Within r²SCAN, from the optical spectrum, SrLaTe2 [P-3m1] (wavelength: 633, thickness: 10) is found to have a Drude plasma energy ħω_p of 2.55 eV.